{"compound": "orthorhombic Br₆CdCs₂Pb", "space_group": "Pmm2", "system": "uniaxial strain ∥ [010]: +1.2%", "method": "DFT (LDA)", "unit cell dimension a [angstrom]": 5.597, "length of lattice vector b [angstrom]": 11.14, "cell parameter along the c axis [angstrom]": 5.626, "crystal density [g/cc]": 5.040, "average distance from each atom to its closest neighbor [angstrom]": 2.951, "shortest Pb nearest-neighbour distance [angstrom]": 2.799}
{"compound": "trigonal ordered Si₀.₅Ge₀.₅", "space_group": "P3m1", "system": "uniaxial strain ∥ [0001]: +1.5%", "method": "HSE06@PBE", "computed min. direct gap [eV]": 1.122}
{"compound": "m-hafnium(IV) oxide", "method": "MACE-MPA-0 (machine-learned potential)", "remark": "without LO-TO splitting", "ω_max(Γ) [cm⁻¹]": 721, "measured": "highest zone-centre phonon = 774 cm⁻¹ (monoclinic, highest Raman-active mode, Raman spectroscopy)"}
{"compound": "monoclinic HfO₄Sn", "space_group": "C2/m", "method": "DFT-PBE", "Sn-site bond length averaged over the 6 nearest neighbours [angstrom]": 2.096}